Q: What does r2SCAN give for Lu2 O4 Sr1 (Cmcm, #63)?
A: The largest principal value of the r2SCAN BTE lattice thermal conductivity tensor at 300 K is 12.49 W/(m·K).

Q: What does r2SCAN give for Al1 O4 V1 (P3_121, #152) (temperature: 300)?
A: The largest principal value of the r2SCAN BTE lattice thermal conductivity tensor at 300 K is 2.65 W/(m·K), the mean κ_lat at 300 K with no phonon–isotope scattering (r2SCAN phonon BTE) is 1.99 W/(m·K), the Γ_4ph/Γ_total of heat-carrying phonons at 300 K (r2SCAN, BTE) is 40.4 %, the MFP below which phonons contribute 50% of κ_lat at 300 K (r²SCAN, BTE) is 3.1 nm, the phononic thermal conductivity κ_ph parallel to the crystallographic a axis at 300 K from the BTE at the r2SCAN level is 1.65 W/(m·K) and the lattice contribution to the thermal conductivity along b at 300 K (Boltzmann transport, r2SCAN meta-GGA) is 1.65 W/(m·K).

Q: What does r2SCAN give for α-NaAlH4?
A: The largest principal value of the r2SCAN BTE lattice thermal conductivity tensor at 300 K is 3.10 W/(m·K).

Q: What does r2SCAN give for O13 Ti8 (R-3, #148)?
A: The largest principal value of the r2SCAN BTE lattice thermal conductivity tensor at 300 K is 2.81 W/(m·K).

Task: estimate the r2SCAN result for BaCaO2 (Pnma).
Answer: largest principal value of the r2SCAN BTE lattice thermal conductivity tensor at 300 K 4.66 W/(m·K)

Task: estimate the r2SCAN result for CuAl3As2Se2 (P-4m2).
Answer: largest principal value of the r2SCAN BTE lattice thermal conductivity tensor at 300 K 12.48 W/(m·K)

Task: estimate the r2SCAN result for hexagonal BaAl2O4 (P63).
Answer: largest principal value of the r2SCAN BTE lattice thermal conductivity tensor at 300 K 2.25 W/(m·K)

Task: estimate the r2SCAN result for La1 N3 O3 Sr1 Ta2 (P1, #1).
Answer: largest principal value of the r2SCAN BTE lattice thermal conductivity tensor at 300 K 2.85 W/(m·K)